DFT results

[r²SCAN with spin–orbit coupling] orthorhombic CaHfS₃ (calcium hafnium sulfide) in Pnma, #62, electrons as charge carriers: S (900 K, doping 1e+18 cm⁻³) = -715 μV K⁻¹, S (900 K, doping 1e+19 cm⁻³) = -517 μV K⁻¹, S (900 K, doping 1e+20 cm⁻³) = -321 μV K⁻¹, S (900 K, doping 1e+21 cm⁻³) = -134 μV K⁻¹
[r²SCAN with spin–orbit coupling] Ag2TiO3 in C2/c, holes (remark: The holes are so heavy that they may hop rather than move in bands, which the calculation assumes): S (900 K, doping 1e+18 cm⁻³) = 817 μV K⁻¹, S (900 K, doping 1e+19 cm⁻³) = 625 μV K⁻¹, S (900 K, doping 1e+20 cm⁻³) = 427 μV K⁻¹, S (900 K, doping 1e+21 cm⁻³) = 229 μV K⁻¹
[HSE06 with spin–orbit coupling] orthorhombic Mg₂GaSbN₄ in Pmn2₁, #31, electrons as charge carriers: S (900 K, doping 1e+18 cm⁻³) = -442 μV K⁻¹, S (900 K, doping 1e+19 cm⁻³) = -249 μV K⁻¹, S (900 K, doping 1e+20 cm⁻³) = -93 μV K⁻¹
[HSE06 with spin–orbit coupling] hexagonal Sr₃SbBO₃ in P6₃/mmc, #194, hole carriers: S (900 K, doping 1e+18 cm⁻³) = 787 μV K⁻¹, S (900 K, doping 1e+19 cm⁻³) = 589 μV K⁻¹, S (900 K, doping 1e+20 cm⁻³) = 393 μV K⁻¹, S (900 K, doping 1e+21 cm⁻³) = 210 μV K⁻¹
[HSE06 with spin–orbit coupling] triclinic C₁₀H₁₆Li₄N₂O₁₀ in P1̄, #2, electrons as charge carriers (remark: The electrons are so heavy that they may hop rather than move in bands, which the calculation assumes): S (900 K, doping 1e+18 cm⁻³) = -783 μV K⁻¹, S (900 K, doping 1e+19 cm⁻³) = -585 μV K⁻¹, S (900 K, doping 1e+20 cm⁻³) = -386 μV K⁻¹, S (900 K, doping 1e+21 cm⁻³) = -181 μV K⁻¹
[HSE06 with spin–orbit coupling] monoclinic Ba₂Zn₂P₂O in C2/m, #12, hole carriers: S (900 K, doping 1e+18 cm⁻³) = 735 μV K⁻¹, S (900 K, doping 1e+19 cm⁻³) = 537 μV K⁻¹, S (900 K, doping 1e+20 cm⁻³) = 341 μV K⁻¹, S (900 K, doping 1e+21 cm⁻³) = 152 μV K⁻¹
[HSE06 with spin–orbit coupling] hexagonal BaCuAs in P6̄m2, #187, electrons as charge carriers: S (900 K, doping 1e+18 cm⁻³) = 173 μV K⁻¹, S (900 K, doping 1e+19 cm⁻³) = -21 μV K⁻¹, S (900 K, doping 1e+20 cm⁻³) = -420 μV K⁻¹, S (900 K, doping 1e+21 cm⁻³) = -248 μV K⁻¹
[HSE06 with spin–orbit coupling] cubic CaB₆ (calcium boride) in Pm3̄m, #221, hole carriers: S (900 K, doping 1e+18 cm⁻³) = 25 μV K⁻¹, S (900 K, doping 1e+19 cm⁻³) = 186 μV K⁻¹, S (900 K, doping 1e+20 cm⁻³) = 241 μV K⁻¹, S (900 K, doping 1e+21 cm⁻³) = 98 μV K⁻¹
[HSE06 with spin–orbit coupling] monoclinic In₂Se₂S in C2/m, #12, electrons as charge carriers: S (900 K, doping 1e+18 cm⁻³) = -475 μV K⁻¹, S (900 K, doping 1e+19 cm⁻³) = -290 μV K⁻¹, S (900 K, doping 1e+20 cm⁻³) = -171 μV K⁻¹, S (900 K, doping 1e+21 cm⁻³) = -93 μV K⁻¹
[r²SCAN with spin–orbit coupling] monoclinic BaWN₃ in C2/m, #12, hole carriers (remark: The undoped crystal's own electrons and holes change the coefficient by 10 μV/K or more up to 10¹⁸ per cm³ at 900 K, and the second set's often at heavier doping and lower temperature too. Those values hang on the gap, and on giving electrons and holes the same relaxation time. r2SCAN usually makes a gap too narrow. HSE06 gives these bands a gap of 2.02 eV): S (900 K, doping 1e+18 cm⁻³) = 751 μV K⁻¹, S (900 K, doping 1e+19 cm⁻³) = 614 μV K⁻¹, S (900 K, doping 1e+20 cm⁻³) = 417 μV K⁻¹, S (900 K, doping 1e+21 cm⁻³) = 219 μV K⁻¹
[r²SCAN with spin–orbit coupling] monoclinic Ag₂HgGeTeS₃ in Cm, #8, electrons as charge carriers (remark: The undoped crystal's own electrons and holes change the coefficient by 10 μV/K or more up to 10¹⁸ per cm³ at 600 K and up to 10¹⁹ at 900 K, and the second set's often at heavier doping and lower temperature too. Those values hang on the gap, and on giving electrons and holes the same relaxation time. r2SCAN usually makes a gap too narrow. HSE06 gives these bands a gap of 0.80 eV): S (900 K, doping 1e+18 cm⁻³) = -107 μV K⁻¹, S (900 K, doping 1e+19 cm⁻³) = -142 μV K⁻¹, S (900 K, doping 1e+20 cm⁻³) = -101 μV K⁻¹
[HSE06 with spin–orbit coupling] KBe2B3O7 in C2/c, electrons: S (900 K, doping 1e+18 cm⁻³) = -566 μV K⁻¹, S (900 K, doping 1e+19 cm⁻³) = -369 μV K⁻¹, S (900 K, doping 1e+20 cm⁻³) = -182 μV K⁻¹
[r²SCAN with spin–orbit coupling] BaHf(AsO4)2 in C2/m, electrons: S (900 K, doping 1e+18 cm⁻³) = -680 μV K⁻¹, S (900 K, doping 1e+19 cm⁻³) = -482 μV K⁻¹, S (900 K, doping 1e+20 cm⁻³) = -285 μV K⁻¹, S (900 K, doping 1e+21 cm⁻³) = -100 μV K⁻¹
[r²SCAN with spin–orbit coupling] AgInTe2 in P-4m2, holes (remark: The undoped crystal's own electrons and holes change the coefficient by 10 μV/K or more up to 10¹⁸ per cm³ at 300 K, up to 10¹⁹ at 600 K and up to 10²⁰ at 900 K, and the second set's often at heavier doping and lower temperature too. Those values, of which some even have their sign reversed, hang on the gap, and on giving electrons and holes the same relaxation time. r2SCAN usually makes a gap too narrow. HSE06 gives these bands a gap of 0.45 eV): S (900 K, doping 1e+18 cm⁻³) = -97 μV K⁻¹, S (900 K, doping 1e+19 cm⁻³) = 49 μV K⁻¹, S (900 K, doping 1e+20 cm⁻³) = 223 μV K⁻¹, S (900 K, doping 1e+21 cm⁻³) = 109 μV K⁻¹
[HSE06 with spin–orbit coupling] SrAg2SnSe2S2 in C2, electrons: S (900 K, doping 1e+18 cm⁻³) = -460 μV K⁻¹, S (900 K, doping 1e+19 cm⁻³) = -286 μV K⁻¹, S (900 K, doping 1e+20 cm⁻³) = -123 μV K⁻¹
[r²SCAN with spin–orbit coupling] orthorhombic BaCaTaN₃ in Cmcm, #63, electrons as charge carriers: S (900 K, doping 1e+18 cm⁻³) = -649 μV K⁻¹, S (900 K, doping 1e+19 cm⁻³) = -452 μV K⁻¹, S (900 K, doping 1e+20 cm⁻³) = -260 μV K⁻¹, S (900 K, doping 1e+21 cm⁻³) = -110 μV K⁻¹